First-principles data

r²SCAN+U+rVV10 run on HgMnCl4 [R-3m, no. 166] finished: average Bader volume per Hg atom = 19.0 Å3, average Bader volume per Mn atom = 11.6 Å3, average Bader volume per Cl atom = 28.5 Å3
r²SCAN run on LaYCu2 [Amm2, no. 38] finished: average Bader volume per La atom = 25.1 Å3, average Bader volume per Y atom = 18.9 Å3, average Bader volume per Cu atom = 24.5 Å3
r²SCAN+rVV10 run on RbYNiS3 [P21/m] finished: density-of-states mass of conduction electrons = 2.8 m0, effective density of states for electrons at T = 300 K = 1.2e+20 per cm³, spacing of the two lowest conduction bands in the spin channel of the CBM = 0.26 eV, hole effective mass mp* = 2.0 m0, effective hole mass for density of states calculations = 6.0 m0, effective valence band density of states (300 K) = 3.7e+20 per cm³
r²SCAN+rVV10 run on CsBa2LaBr8 [Pmmm, no. 47] finished: minimum lanthanum–bromine bond distance d_min = 3.02 Å, minimum barium–bromine bond distance d_min = 3.19 Å, minimum cesium–bromine bond distance d_min = 3.43 Å
r²SCAN shifted to the HSE06 gap run on LaBi2TaO7 [Imma, no. 74] finished: photon energy hν at the 1 per micron onset of direct absorption = 3.25 eV, computed onset energy in excess of the band gap Eg = 0.40 eV, photon energy hν at the 10 per micron onset of direct absorption = 4.00 eV, direct contribution to the absorption coefficient at 589 nm = 0.00 per μm, ideal solar cell efficiency η (thickness L = 0.5 μm, direct absorption) = 2.7 %
HSE06 run on RbBiCr2O8 [Pnna] finished: computed lowest direct bandgap = 3.39 eV, computed E_gap with SO coupling = 3.19 eV, computed minimum vertical band gap in the presence of SOC = 3.19 eV
r²SCAN run on Mg2Au6Sn [C2/m] finished: free-carrier plasma energy without interband screening = 6.23 eV, smallest principal value of unscreened ħω_p = 5.99 eV, LSPR quality factor −ε′/ε″ (λ = 633 nm) = 0.91, solar absorptance of an opaque sample = 25 %, visible transmittance T_vis at a film thickness of 10 nm = 25 %, width of the hyperbolic region = 0.00 eV
r²SCAN run on Zr3Ni2IrZn3 [P-62m, no. 189] finished: average QTAIM charge of Zr = 1.55 e, average QTAIM charge of Ni = -1.30 e, average QTAIM charge of Ir = -1.37 e, average QTAIM charge of Zn = -0.23 e
r²SCAN run on Sr2Zn2AsP2 [C2/m] finished: elastic tensor component C46 = -3.2 GPa
r²SCAN run on LaCoSb [Cmcm, no. 63] finished: total magnetic moment per atom = 0.00 μ_B/atom
r²SCAN run on BaPdMoO6 [P312, no. 149] finished: in-plane (ab) hole effective mass = 1.3 m0, c-axis hole effective mass = 3.2 m0
r²SCAN+rVV10 run on C12H19Cl3N2O [P1, no. 1] finished: computed E_gap = 3.81 eV